DFT results

surface-hydroxylated m-HfO₂(001) (7.6 OH_br/nm²), surface Hf atom (bonded to 6 O, and to P of the adsorbate; 1.1 Å below the adsorbate-free surface's top heavy atom) beside intact adsorbed PH3, adsorbate coverage of 0.95 per nm²; r²SCAN on r²SCAN+rVV10 geometries; Bader charge of Hf (ground state) 2.60 e; Bader charge of Hf (with the core hole, counting its charge) 2.72 e
reaction Rh(EtCp)(cod)* → Rh(EtCp)* + cod* on Rh(111) precovered with 1.3 (EtCp) per nm², 1.57 nm² cell, cod: 1,5-cyclooctadiene; RPBE//rev-vdW-DF2 (remark: any barrier to entering the layer is left out; DFT didn't follow the whole path); energy of the transition state relative to the gas-phase reactant 2.57 eV
Nb4N3 [I4/mmm], dissolved Ga, rich limits set by the pure elements or spontaneous vacancies, ignoring other compounds; optB86b-vdW on r²SCAN geometries (remark: the same calculation in r2SCAN missed its lab check); equilibrium activation energy of diffusion by Nb vacancies, from its most stable site (Nb-rich) 5.22 eV; equilibrium activation energy of diffusion by Nb vacancies, from its most stable site (N-rich) 3.21 eV
restructured low-cristobalite SiO₂(101) carrying NH₂, after exchanging 2.5 NH₂ nm⁻² for F, reaction NH2(surface) + 1/2 F2(g) → F(surface) + 1/2 N2(g) + H2(g), A = 1.63 nm² per surface cell; r²SCAN+rVV10 (remark: not checked against measurements; the surface is metastable, as it has a lower form); mean reaction energy (from zero up to this coverage) -2.66 eV
ZrN [Fm-3m], interstitial O, under 1 bar each of H2O and H2, if no compound forms; r²SCAN+rVV10 on rescaled r²SCAN geometries (remark: not checked against measurements); log10 of the solubility in O atoms per host atom (100 °C) -21.8; log10 of the solubility in O atoms per host atom (400 °C) -13.2; log10 of the solubility in O atoms per host atom (800 °C) -9.1
Ni [Fm-3m], free-standing 0.56 nm diameter [111] nanowire, 14 atoms per repeat; r²SCAN on rescaled PBEsol geometries (remark: a lower magnetic state may have been missed); density of states at the Fermi level 0.782 states/(eV atom)
clean Si(100)-p(2×2) surface with asymmetric dimers, C atom (bonded to H and 2 C) of intact adsorbed Pt(MeCp)Me3, adsorbate coverage of 0.85 per nm²; r²SCAN ΔSCF on r²SCAN+rVV10 geometries (remark: not checked against measurements; partly dissociated, with a bond stretched by over 18%; at best metastable, as a reacted form is lower); core-level C 1s binding-energy shift (relative to C bonded to H, 2 C and Pt in gaseous Pt(MeCp)Me3, 1.43, 1.43 and 2.33 Å from its heavy neighbours) -0.99 eV; initial-state part of the C 1s shift (relative to C bonded to H, 2 C and Pt in gaseous Pt(MeCp)Me3, 1.43, 1.43 and 2.33 Å from its heavy neighbours) 0.48 eV; final-state (screening) part of the C 1s shift (relative to C bonded to H, 2 C and Pt in gaseous Pt(MeCp)Me3, 1.43, 1.43 and 2.33 Å from its heavy neighbours) -1.47 eV
a single Al adatom at an A step (with a square microfacet) of Os(0001); transition-state theory on r²SCAN+rVV10 (remark: this method missed its lab check on barriers; only a scale, as the barrier is under 3 kT); rate per path of descending the step by a hop (400 °C) 3e+11 s⁻¹
elementary step CH₃OH* → CH₃* + OH* over Ir(211) in the presence of 1.8 preadsorbed CH₂CHCH₂ species per nm², lateral cell area: 1.09 nm²; RPBE//rev-vdW-DF2 (remark: not checked against measurements); reaction energy (each species adsorbed separately) -1.03 eV
reaction 2 MoOCl4(g) + 21/2 SiH2Cl2(g) → MoSi2(s) + MoO2Cl2(g) + 3/2 SiCl4(g) + 7 SiHCl3(g) + 7 H2(g); ωB97M(2) with measured sublimation enthalpies and rev-vdW-DF2's formation energy of the solid (remark: the same calculation in ωB97M-V missed its lab check); reaction enthalpy at 298 K -7.39 eV
Ti on Si's site near the interface of SiO2 on the polar faces of 4H-SiC, 1.3 Å into the 4H-SiC from interface 2, the C face, (000-1), of 4H-SiC against SiO2, at a site bonded to 4 C; hybrid DFT (HSE06) (remark: one site in one model); vertical level above valence band of 4H-SiC (charge +1 to 0) 0.82 eV; relaxation energy after the vertical transition (charge +1 to 0) 0.66 eV; mass-weighted displacement ΔQ between the charge states (+1/0) 1.4 amu^½ Å
the gas-phase oxidative addition Ir(hfac)(CO)2 + SiH2Cl2 → IrH(SiHCl2)(hfac)(CO)2, hfac: hexafluoroacetylacetonate; PBE0-D3(BJ)//ωB97X-D3(BJ) (remark: the same calculation in ωB97M-V missed its lab check on activation energies); activation enthalpy at 298 K (from separated reactants, singlet path) 42.4 kJ/mol